First-principles data

Crystal & Space group & Case & Theory & Remark & Bulk modulus B [GPa] \\
\hline
ordered Sn$_{0.5}$Ge$_{0.5}$O$_2$ & Cmmm & - & rigid-ion Morse (force field) & - & 247 \\
SrPb$_2$Te$_3$ & P$\bar{3}$m1 & on the lattice of SrSn2Te3 & HSE06 & - & 47 \\
ordered In$_{0.5}$Ga$_{0.5}$As$_{0.5}$Sb$_{0.5}$ & P4/mmm & - & PET-MAD-S 1.6 (machine-learned potential) & - & 59 \\
PtAl & R$\bar{3}$m & - & PBEsol & - & 192 \\
zirconium pentatelluride (ZrTe$_5$) & Cmcm & - & r²SCAN+rVV10 & - & 24 \\
Pb3HgTe4 & P4/mmm & - & PBEsol & - & 46 \\
La$_2$YScGa$_4$ & P4/mmm & - & PET-OMAD-S (machine-learned potential) & - & 64 \\
Ca$_4$SbS$_2$Cl & I4/mmm & on the lattice of Ca4AsS2Cl & PET-OMAD-S (machine-learned potential) & - & 63 \\
Fe$_2$Pt$_2$Ni$_7$ & C2/m & - & PET-OMat-S (machine-learned potential) & - & 196 \\
Fe$_4$Ir$_2$GaSi & P$\bar{4}$m2 & - & r2SCAN & - & 208 \\
ScAl$_3$S$_4$F$_4$ & P3m1 & - & SevenNet-0+D3(BJ) (machine-learned potential) & - & 29 \\
ordered TiSe$_{0.75}$S$_{0.25}$ & C2 & on the lattice of Zr4Se3S & PET-OMat-S (machine-learned potential) & - & 55 \\
Ca$_2$AgBiS$_4$ & P2/m & on the lattice of Ca2AgBiSe4 & r2SCAN & - & 36 \\
In$_2$AlP$_2$As & I4/mmm & - & PBEsol & - & 86 \\
ZrNb2Al4 & I4/mmm & - & SevenNet-0 (machine-learned potential) & - & 124 \\
TiMo2 & Fd-3m & - & PBEsol & - & 208 \\
KLaHf$_2$O$_6$ & P4/mmm & - & r2SCAN & - & 183 \\
ordered SnS$_{0.4}$Se$_{0.2}$Te$_{0.4}$ & C2/m & - & PET-OMat-S (machine-learned potential) & - & 45 \\
Zr3FeSe6 & R-3 & - & PET-OMat-S (machine-learned potential) & - & 54 \\
Fe4Rh & I4/m & - & PET-OMat-S (machine-learned potential) & - & 154 \\
Pb2SeS3 & Pma2 & - & PET-MAD-S 1.6 (machine-learned potential) & - & 50 \\
C$_{10}$H$_6$I$_6$N$_2$O$_2$ & P$\bar{1}$ & - & SevenNet-0+D3(BJ) (machine-learned potential) & doubtful: it relaxed to a cell whose proportions differ from the given one's by over 8% & 12 \\
ordered Ti$_2$IrSi$_{1.5}$Ge$_{0.5}$ & Cm & - & PET-OMat-S (machine-learned potential) & - & 170 \\
ZrVSb & I4/mmm & - & HSE06 & - & 142 \\
Y4Po3Te & Pm-3m & - & HSE06 & - & 60 \\
In3LaAs2 & P-3m1 & - & PET-MAD-S 1.6 (machine-learned potential) & - & 60 \\
V5InC2 & Immm & - & PET-OMat-S (machine-learned potential) & - & 175 \\
IrSeF & P3m1 & - & PET-MAD-S 1.6+D3(BJ) (machine-learned potential) & - & 55 \\
La$_4$In$_5$Se$_{13}$ & Pbam & - & SevenNet-0 (machine-learned potential) & - & 50 \\
ordered In$_{0.25}$Ga$_{0.5}$Al$_{0.25}$P & I$\bar{4}$ & - & MACE-MPA-0 (machine-learned potential) & - & 82 \\
Sr2AsBr & R-3m & on the lattice of Sr2AsCl & HSE06 & - & 37 \\
KLaI$_4$ & P4/mmm & - & BEEF-vdW & - & 18 \\